DFT results

compound & space group & method & result \\
\hline
Hf1 Se6 V1 Zr1 & P3m1 & PET-OMat-S (machine-learned potential) & elastic modulus C$_{44}$ 4.15 GPa; ν$_{H}$ 0.406; polycrystalline longitudinal sound velocity 2.128 km/s; transverse wave speed c$_{T}$ in a polycrystalline solid 0.848 km/s; θ$_{D}$^el 98.53 K \\
Cd2 Se3 Te1 Zn2 & P3m1 & PET-MAD-S 1.6 (machine-learned potential) & elastic modulus C$_{44}$ 15.66 GPa; ν$_{H}$ 0.329; polycrystalline longitudinal sound velocity 3.667 km/s; transverse wave speed c$_{T}$ in a polycrystalline solid 1.850 km/s; θ$_{D}$^el 205.4 K \\
K2 Na2 Po1 Se1 & P4/nmm & PET-MAD-S 1.6+D3(BJ) (machine-learned potential) & elastic modulus C$_{44}$ 8.11 GPa; ν$_{H}$ 0.291; polycrystalline longitudinal sound velocity 3.035 km/s; transverse wave speed c$_{T}$ in a polycrystalline solid 1.649 km/s; θ$_{D}$^el 173.3 K \\
Hf5 Se4 & I4/m & SevenNet-0 (machine-learned potential) & elastic modulus C$_{44}$ 34.07 GPa; ν$_{H}$ 0.385 \\
Au1 In3 Zr2 & R$\bar{3}$m & PET-OMat-S (machine-learned potential) & elastic modulus C$_{44}$ 50.97 GPa; ν$_{H}$ 0.286; polycrystalline longitudinal sound velocity 4.233 km/s; transverse wave speed c$_{T}$ in a polycrystalline solid 2.317 km/s; θ$_{D}$^el 276.5 K \\
As2 Cu1 Na5 & R$\bar{3}$m & MACE-MPA-0 (machine-learned potential) & elastic modulus C$_{44}$ 3.61 GPa; ν$_{H}$ 0.345 \\
Ge1 O4 U1 & I4$_{1}$/amd & SevenNet-l3i5 (machine-learned potential) & elastic modulus C$_{44}$ 51.74 GPa; ν$_{H}$ 0.345; polycrystalline longitudinal sound velocity 5.406 km/s; transverse wave speed c$_{T}$ in a polycrystalline solid 2.632 km/s; θ$_{D}$^el 365.9 K \\
Hg4P6N12O & I-43m & DFT (LDA) & elastic modulus C$_{44}$ 54.74 GPa; ν$_{H}$ 0.377; polycrystalline longitudinal sound velocity 6.031 km/s; transverse wave speed c$_{T}$ in a polycrystalline solid 2.678 km/s; θ$_{D}$^el 386.2 K \\